Computed values

Task: estimate the transition-state theory with Eckart tunneling on r2SCAN-D4//ωB97X-D3(BJ) result for the gas-phase ligand exchange Pt(CH3)3Cp + BH3 → PtH(CH3)2Cp + BH2CH3 (remark: not checked against measurements).
Answer: log10 k$_{HPL}$ at 100 °C (k in cm³/molecule/s) -21.0, log10 k$_{HPL}$ at 200 °C (k in cm³/molecule/s) -19.6, log10 k$_{HPL}$ at 300 °C (k in cm³/molecule/s) -18.6 and log10 k$_{HPL}$ at 400 °C (k in cm³/molecule/s) -17.9

Task: estimate the transition-state theory with Eckart tunneling on ωB97M-V//ωB97X-D3(BJ) (ωB97X-V for some structures) result for the gas-phase reaction MoOF4 + SiH3OH → Mo(OSiH3)(OH)F4 (second reactant: a molecular model of a lone silanol, in its smallest model; surface modeled: silica) (remark: not checked against measurements).
Answer: log10 k$_{HPL}$ at 100 °C (k in cm³/molecule/s) -27.5, log10 k$_{HPL}$ at 200 °C (k in cm³/molecule/s) -24.9, log10 k$_{HPL}$ at 300 °C (k in cm³/molecule/s) -23.2 and log10 k$_{HPL}$ at 400 °C (k in cm³/molecule/s) -21.9